Calculated properties

When β-BiI (C2/m) is calculated with r2SCAN+rVV10, the ρ_calc is 6.89 g/cm^3 and the E_coh is 2.33 eV atom⁻¹.
We ran DFT-r2SCAN on La4Mg (I4/m) and found that its ρ_calc is 5.63 g/cm^3, its energy above the convex hull of competing phases is 22 meV per atom and its total DOS at the Fermi energy is 1.22 per eV per atom.
When Cs8Hf4AsF21 (P321) is calculated with DFT-r2SCAN, the ρ_calc is 5.03 g/cm^3, the energy above the convex hull of competing phases is 37 meV per atom and the E_coh is 5.01 eV atom⁻¹.
We ran r2SCAN+rVV10 on K2NbOBr5 (Imm2) and found that its ρ_calc is 3.67 g/cm^3, its energy above the convex hull of competing phases is 35 meV per atom and its E_coh is 3.83 eV atom⁻¹.
When La3Mg (Pm-3m) is calculated with DFT-r2SCAN, the ρ_calc is 5.40 g/cm^3, the energy above the convex hull of competing phases is 25 meV per atom and the total DOS at the Fermi energy is 1.20 per eV per atom.
When TiNb2B4 (Immm) is calculated with DFT-r2SCAN, the ρ_calc is 6.45 g/cm^3, the energy above the convex hull of competing phases is 18 meV per atom, the E_coh is 6.99 eV atom⁻¹ and the total DOS at the Fermi energy is 0.18 per eV per atom.
When KBaSiP2 (Fmmm) is calculated with DFT-r2SCAN, the ρ_calc is 2.89 g/cm^3, the energy above the convex hull of competing phases is 147 meV per atom and the E_coh is 3.58 eV atom⁻¹.
We ran r2SCAN+rVV10 on BaZn2 (P6/mmm) and found that its ρ_calc is 5.38 g/cm^3, its E_coh is 2.05 eV atom⁻¹ and its total DOS at the Fermi energy is 0.674 per eV per atom.
When Sc2SnN (P63/mmc) is calculated with DFT-r2SCAN, the ρ_calc is 5.46 g/cm^3, the energy above the convex hull of competing phases is 30 meV per atom, the E_coh is 5.43 eV atom⁻¹ and the total DOS at the Fermi energy is 0.29 per eV per atom.
When KAlSi2O6 (leucite, I41/a) is measured, the cohesive energy is 5.7718 eV per atom (atomization enthalpy at 298 K, thermochemical enthalpies). When KAlSi2O6 (leucite, tetragonal, I41/a) is measured, the density is 2.461 g/cm³ (from cell volume). When KAlSi2O6 (C2) is calculated with DFT-r2SCAN, the ρ_calc is 2.33 g/cm^3, the energy above the convex hull of competing phases is 45 meV per atom and the E_coh is 6.08 eV atom⁻¹.
When AuCu3-type ScIn3 (Pm-3m) is calculated with DFT-r2SCAN, the ρ_calc is 7.14 g/cm^3, the energy above the convex hull of competing phases is -18 meV per atom, the E_coh is 3.20 eV atom⁻¹ and the total DOS at the Fermi energy is 0.52 per eV per atom.
In experiments on GaSe (P63/mmc), the density is 5.03 g/cm³ (hexagonal). We ran vdW-DF-cx on beta-GaSe (P63/mmc) and found that its ρ_calc is 5.02 g/cm^3 and its energy above the convex hull of competing phases is -66 meV per atom.